| compound | symmetry | case | method | remark | result |
|---|---|---|---|---|---|
| silicon | Fd-3m | perfect dislocation of 60° character, Burgers vector 1/2⟨110⟩, line along ⟨110⟩, glide plane (111), core structure: glide set, with a 5/7 ring and its core atoms paired along the line, dipole array with cores 18 Å apart | dielectric-dependent r2SCAN hybrid on r2SCAN geometries | not checked against measurements | dislocation line energy (core + elastic) 1.118 eV/Å |
| neutral loss of SH on electron ionization of gaseous Sn(SH)4 (products: Sn(SH)3⁺ + SH + 2 e⁻) | - | - | r2SCAN-D4//ωB97X-D3(BJ) | not checked against measurements | minimum energy thermochemically required for the reaction at 0 K 10.02 eV |
| cubic Laves phase Ni2Zr | - | relaxed using the r2SCAN functional | HSE06 + Boltzmann transport with a constant mean free path | not checked against measurements; the lattice has imaginary phonons at 295 K in one or more functionals | orbital MR (B ⊥ I, Bλ = 100 T nm, three-axis average) 1.7 %; orbital MR (B ⊥ I, Bλ = 1000 T nm, three-axis average) 47 %; orbital magnetoresistance with field parallel to current (average of three axes, B times mean free path = 100 T nm) 0.91 %; orbital magnetoresistance with field parallel to current (average of three axes, B times mean free path = 1000 T nm) 13 % |
| gaseous PCl5 | - | name: phosphorus pentachloride | r2SCAN-D4//ωB97X-D3(BJ) | this method's mean absolute error is over its lab check's limit | vertical IE 10.14 eV |
| the gas-phase ion-pair formation e⁻ + MoMeF2 → MoF2⁻ + CH3⁺ + e⁻ | - | - | ωB97M-V//ωB97X-D3(BJ) | not checked against measurements; a ground state's spin is unsure | minimum energy thermochemically required for the reaction at 0 K 11.09 eV |
| amorphous InGaZnO4 (cooled at 270 K/ps) | - | O atom (neighbours Zn at 1.89 Å (which has 4 O), Zn at 1.95 Å (5 O), In at 2.02 Å (5 O); 3.09 Å from the defect) at an O vacancy (charge +2; the missing O was bonded to 1 In, 1 Ga and 2 Zn; nearest metals In at 2.4 Å, Zn at 2.4 Å, Ga at 2.6 Å, Zn at 3.0 Å and Zn at 3.2 Å) | r2SCAN with half a core hole | such values missed their lab check; a learned potential made the glass | O K-edge XAS onset shift vs. the same atom in the defect-free structure -0.41 eV; O K-edge absorption centroid shift relative to the same atom without the defect -0.25 eV |
| cubic diamond (carbon) | - | nitrogen-vacancy (NV) center (V_C–N_C), charge -1, spin 1, about C3v symmetry, nucleus: C with 3 C at 1.49 to 1.50 Å, with the most spin, mean of 3 alike | HSE06 | - | isotropic HFCC for ¹³C 137 MHz; ¹³C anisotropic hyperfine parameter b (A∥ = a + 2b) 27.8 MHz; integrated spin magnetization in the atom's Voronoi volume 0.522 electrons; site-projected net spin of s character (PAW sphere) 0.047 electrons; net p-electron spin within the atom's projector augmented-wave sphere 0.306 electrons |
| the gas-phase dissociative electron attachment e⁻ + TeOF3 → TeF3 + O⁻ | - | - | CCSD(T)//ωB97X-D3(BJ) | not checked against measurements | minimum energy thermochemically required for the reaction at 0 K 1.60 eV |
| ruthenium monosilicide | Pm-3m | isolated 0.73 nm thick (100) slab, 5 atomic layers thick, Si-terminated top and bottom, current in the [010] direction at 300 K, site-projected within atomic spheres | r²SCAN | magnetic here, unlike the bulk, perhaps spuriously | fraction of the ballistic conductance carried by layer 1 from the top (Si) 20.2 %; fraction of the ballistic conductance carried by layer 2 from the top (Ru) 27.7 %; fraction of the ballistic conductance carried by layer 3 from the top (Si) 4.1 % |
| gaseous CH2FCH2F | - | name: 1,2-difluoroethane | r2SCAN-D4//ωB97X-D3(BJ) | not checked against measurements; the ion is at best metastable | vertical detachment energy of the anion (weakly bound fragments) 3.44 eV |
| a-Si3N4 surface bearing 4.3 NH2 groups and 4.3 NH groups per nm² | - | reaction N-H* + Ru(chd)(CO)3 → N-Ru(CO)3(chd·H)* (Ru(chd)(CO)3 = tricarbonyl(1,3-cyclohexadiene)ruthenium), 1.16 nm² periodic slab, gas held at 10 Pa | transition-state theory on r2SCAN+rVV10 | this method missed its lab check on sticking probabilities; a lower path may exist; its edge-sharing tetrahedra may be unusually reactive; one patch of a glass that a learned potential made; the slab has a lower form; with estimated vibrations | log10 A (s⁻¹), reaction from the adsorbed state, 250 °C 13.2; common logarithm of the forward reaction rate coefficient (per second, from the adsorbed state) at 250 °C -8.7 |
| cuprite (cuprous oxide) | - | interstitial Zn | r2SCAN with HSE06 band edges | a lower state may be missing; a further charge may be stable | lowest thermodynamically stable charge state 0.00 e |
| amorphous HfO2 with 6.7 OH per nm² | - | reaction [CH3O3S]* + Hf(NMe2)4 → NMe2* + [CH3O3S]Hf(NMe2)3* (Hf(NMe2)4 = tetrakis(dimethylamido)hafnium) at a full inhibitor layer of methanesulfonic acid (bound by MeSO3H + OH* → CH3SO3* + H2O; 4.2 per nm²), less one molecule per cell,, 1.19 nm² cell | rev-vdW-DF2//r2SCAN+rVV10 | not checked against measurements; from a constrained structure, not a true saddle; one patch of a glass that a learned potential made; the reference layer relaxed to a lower form | E_TS − E(separated reactants) 0.07 eV; transition-state energy relative to the adsorbed state 0.81 eV |
| Ru(0001) surface reaction Ru(acac)3* + O* → Ru(CH3C(O)CHC(CH2)O)(acac)2* + OH* | - | acac: acetylacetonate | rev-vdW-DF2 | this method missed its lab check; an adsorbed state has a lower form, perhaps behind a barrier; the barrier may be too low, as DFT didn't follow the whole path | activation energy E_a (reference: reactants adsorbed separately) 1.12 eV |
| amorphous HfF4 | - | reaction Hf(CH3)2* + 2 F* → Hf vacancy + HfF2(CH3)2(g) at a top Hf atom (originally bonded to 6 F), 1.39 nm² cell | ωB97M-V//r2SCAN+rVV10 | not checked against measurements; one site of one small amorphous model | E_des of the etch product 2.94 eV |
| (La,Ge):Hf0.5Zr0.5O2, tetragonal P42/nmc, 12.5% La plus 6.25% Ge cation-site substitution with compensating vacancies on 3.12% of O sites | - | cell and ions relaxed to zero stress, single Hf13Zr13La4Ge2O62 SQS cell | r2SCAN+rVV10 | not checked against measurements; the tetragonal cell is distorted, and is tetragonal only on average; the atoms moved further after the cell was relaxed, which leaves some stress | B_H 168 GPa; G_H 62 GPa |
| PH3 on Si-terminated RhSi(011) in the MnP structure, indexed with b < a < c | - | - | detailed balance with unit sticking on r2SCAN+rVV10//rev-vdW-DF2 | the same calculation in rev-vdW-DF2 missed its lab check on binding energies | desorption rate constant at 200 °C, log10(k/s⁻¹) 3.9; desorption rate constant at 300 °C, log10(k/s⁻¹) 5.9; desorption rate constant at 400 °C, log10(k/s⁻¹) 7.4 |
| silicon carbide | P63mc | stacking fault with Zhdanov notation (4,3) on (0001), 6H, Zhdanov sequence along the outward normal of the Si face | PBEsol on r2SCAN geometries | not checked against measurements | fault energy per unit area 4.2 mJ/m² |
| the gas-phase dissociation Ga(acac)2⁻ (rearranged) → Ga(acac) + acac⁻ | - | acac: acetylacetonato | ωB97M-V//ωB97X-D3(BJ) | not checked against measurements | dissociation energy D_0 1.04 eV |
| the reaction AlH(CH3)* → Al(CH3)* + H* on Al/Ir-terminated IrAl(110) | - | - | harmonic transition-state theory on RPBE//rev-vdW-DF2 | a bond is so stretched that an adsorbate may be little more than its pieces | lg(k_fwd/s⁻¹) at 200 °C 11.9; lg(k_fwd/s⁻¹) at 300 °C 12.1; lg(k_fwd/s⁻¹) at 400 °C 12.3 |
| fluorinated α-Al2O3(0001) with 15.3×10¹⁴ F/cm² | - | ligand transfer F* + AlCl3 → Cl* + AlFCl2, which hands Cl to a top Al atom (originally bonded to 3 O and 3 F), 1.37 nm² supercell | HSE06-D3(BJ)//r2SCAN+rVV10 | not checked against measurements; a surface atom is also pulled from its site | reaction energy before product desorption, relative to the separated reactants 0.77 eV |
| the reaction Ir(EtCp)(chd)(g) + 3/16 chd(g) → Ir(s) + cyclo[C(CHCH3)CHCHCHCH](g) + C6H6(g) + 9/8 CH4(g) | - | chd: 1,3-cyclohexadiene | ωB97M-V with measured sublimation enthalpies | this method missed its lab check | enthalpy of reaction at 298 K -0.37 eV |
| free-standing (001) slab of polar orthorhombic (Pca21) ZrO2 with 6 cation layers | - | polar axis c, with 2 × (O added as a peroxide) on each face per 27 Å² cell, faces named by its polarization as cut | r2SCAN+rVV10 | not checked against measurements; the film left that phase as it relaxed, and what it became depends on the search | mean bond length of peroxide O bound to 2 cations (at the polarization's positive face) 2.15 Å; mean Bader charge of peroxide O bound to 2 cations (at the polarization's positive face) -0.69 e |
| B32 ZnLi | - | monocrystalline, zero surface specularity, mean over crystallographic orientations | PBEsol + a Boltzmann size-effect model | not checked against measurements; its bulk resistivity comes from a calculation that missed its lab check | film resistivity ρ at t = 5 nm, T = 295 K 14.8 micro-ohm cm; film resistivity ρ at t = 10 nm, T = 295 K 11.0 micro-ohm cm; film resistivity ρ at t = 20 nm, T = 295 K 9.00 micro-ohm cm; film resistivity ρ at t = 50 nm, T = 295 K 7.78 micro-ohm cm |